Computed values

cubic tungsten carbide, -1.5% (110) biaxial strain by MACE-MPA-0 (machine-learned potential) -> strain energy per atom 6.530 meV per atom, mean in-plane normal stress in the tension-positive convention -7.080 GPa